First-principles data

Crystal, Space group, Theory, Remark, Result
rhombohedral TlNaO2, R-3m, G0W0 with the Wannier-Mott model (from r2SCAN), -, lowest direct exciton energy (G0W0+BSE) 1.94 eV
orthorhombic AlYN2, Pmc21, G0W0 with the Wannier-Mott model (from r2SCAN), with the binding by the Wannier-Mott model, lowest direct exciton energy (G0W0+BSE) 3.42 eV
Ba2Sc2O5, Pbam, G0W0 with the Bethe-Salpeter equation (from r2SCAN), -, lowest direct exciton energy (G0W0+BSE) 4.04 eV; calculated excitonic binding energy entering the optical bandgap 0.68 eV
rhombohedral TaNaN2, R-3m, G0W0 with the Bethe-Salpeter equation (from r2SCAN), -, lowest direct exciton energy (G0W0+BSE) 2.75 eV; calculated excitonic binding energy entering the optical bandgap 0.19 eV
monoclinic ZnTlAsO4, P21, G0W0 with the Bethe-Salpeter equation (from r2SCAN), -, lowest direct exciton energy (G0W0+BSE) 5.20 eV; calculated excitonic binding energy entering the optical bandgap 0.64 eV
rhombohedral SrHfB2O6, R-3, G0W0 with the Bethe-Salpeter equation (from r2SCAN), -, lowest direct exciton energy (G0W0+BSE) 7.04 eV; calculated excitonic binding energy entering the optical bandgap 1.20 eV
rhombohedral PbGeO3 (lead metagermanate), R-3, G0W0 with the Bethe-Salpeter equation (from r2SCAN), -, lowest direct exciton energy (G0W0+BSE) 4.42 eV; calculated excitonic binding energy entering the optical bandgap 0.51 eV
rhombohedral Mg3TeO6 (magnesium orthotellurate), R-3, G0W0 with the Bethe-Salpeter equation (from r2SCAN), -, lowest direct exciton energy (G0W0+BSE) 5.72 eV; calculated excitonic binding energy entering the optical bandgap 0.94 eV
hexagonal Al2InN3, P63mc, G0W0 with the Wannier-Mott model (from r2SCAN), -, lowest direct exciton energy (G0W0+BSE) 2.69 eV